## Ti2SiGe (space group Pmmm), +1.5% biaxial strain in the (001) plane, other dimensions held
DFT-PBEsol results
remark: doubtful
energy relative to the unstrained structure: 6.076 meV per atom

## orthorhombic Ba₄HfZrTi₂O₁₂ (space group Amm2), biaxial ε∥ = -2%, (100) plane
DFT-PBE results
energy relative to the unstrained structure: 9.893 meV per atom
average in-plane stress (tensile positive): -5.866 GPa

## tetragonal AlBN₂ (space group P4̄m2), biaxial ε∥ = -3.6%, (001) plane
DFT (LDA) results
energy relative to the unstrained structure: 36.04 meV per atom
average in-plane stress (tensile positive): -21.38 GPa

## In4PAsSb2 (space group R3m), -1% biaxial strain in the (0001) plane
DFT-PBEsol results
energy relative to the unstrained structure: 1.970 meV per atom
average in-plane stress (tensile positive): -1.033 GPa

## tetragonal Cu₂CdTiS₄ (space group I4̄2m), biaxial ε∥ = -2.25%, (110) plane
DFT-PBE results
energy relative to the unstrained structure: 6.598 meV per atom
average in-plane stress (tensile positive): -2.123 GPa

## Sr2NiMoO6 (space group I4/m), +3% uniaxial strain along [100]
PET-OMat-S (machine-learned potential) results
energy relative to the unstrained structure: 5.805 meV per atom
uniaxial stress (+ tensile, − compressive): 4.895 GPa

## rhombohedral InGaSe₂ (space group R3m), biaxial ε∥ = +1%, (0001) plane
PBE+D3(BJ) results
energy relative to the unstrained structure: 1.284 meV per atom
average in-plane stress (tensile positive): 0.859 GPa

## cubic Hg₄Se₃S (space group P4̄3m), biaxial ε∥ = -2.4%, (001) plane
Stillinger-Weber (force field) results
energy relative to the unstrained structure: 6.775 meV per atom
average in-plane stress (tensile positive): -1.673 GPa

## Zn3HgSe4 (space group Pm), -1.5% biaxial strain in the (010) plane, other dimensions held
MACE-MPA-0+D3(BJ) (machine-learned potential) results
energy relative to the unstrained structure: 5.056 meV per atom
average in-plane stress (tensile positive): -2.300 GPa

## orthorhombic InAlN₂ (space group Pmc2₁), biaxial ε∥ = +0.8%, (001) plane
DFT-PBE results
energy relative to the unstrained structure: 1.587 meV per atom
average in-plane stress (tensile positive): 2.503 GPa

## Rb2CsScF6 (space group I4/m), +2.4% biaxial strain in the (110) plane
DFT (LDA) results
energy relative to the unstrained structure: 5.036 meV per atom
average in-plane stress (tensile positive): 1.729 GPa

## cubic perovskite SrNbO₃, biaxial ε∥ = +1.2%, (001) plane
DFT-PBEsol results
remark: doubtful
energy relative to the unstrained structure: 4.409 meV per atom

## tetragonal WMoO₆ (space group P4mm), biaxial ε∥ = -2%, (001) plane
DFT (LDA) results
energy relative to the unstrained structure: 15.29 meV per atom
average in-plane stress (tensile positive): -8.632 GPa

## orthorhombic CuGaCd (space group Pmmm), biaxial ε∥ = -1.5%, (001) plane
PET-MAD-S 1.6 (machine-learned potential) results
energy relative to the unstrained structure: 4.574 meV per atom
average in-plane stress (tensile positive): -2.797 GPa

## HfTiN2 (space group P4/mmm), -1% biaxial strain in the (001) plane
PET-OMAD-S (machine-learned potential) results
energy relative to the unstrained structure: 4.475 meV per atom
average in-plane stress (tensile positive): -6.979 GPa

## orthorhombic scandium orthotantalate (space group Pnc2), +1.6% strain along the [001] axis, no transverse cell relaxation
MACE-MPA-0 (machine-learned potential) results
energy relative to the unstrained structure: 2.188 meV per atom
uniaxial stress (+ tensile, − compressive): 3.626 GPa